Computed values

compound  symmetry  case  functional  result
Co-Pt-Cu compound Co2PtCu5  No. 65  Zn atom occupying a Co lattice site (next to 2 Co and 10 Cu), substituted fraction x = 1/8  r2SCAN  density of states within about 0.4 eV of the Fermi level 0.511 states/eV per atom; spin polarisation near the Fermi level -44.36 %; largest spin moment on one atom 2.034 μB
Ru-Rh-Co-Al compound Ru2RhCoAl4  No. 160  Fe atom occupying a Ru lattice site (8-fold site), substituted fraction x = 1/8  PBEsol  density of states within about 0.4 eV of the Fermi level 0.579 states/eV per atom; spin polarisation near the Fermi level -14.19 %; largest spin moment on one atom 0.941 μB
SnCo3Ge2  P6/mmm  neutral Sn vacancy, 36-atom cell  r2SCAN  density of states within about 0.4 eV of the Fermi level 0.564 states/eV per atom; spin polarisation near the Fermi level -19.39 %; net spin moment of the cell 3.639 μB; largest spin moment on one atom 0.883 μB
Hf2Mo3Si  P63/mmc  neutral Mo vacancy, 36-atom cell  HSE06  density of states within about 0.4 eV of the Fermi level 0.578 states/eV per atom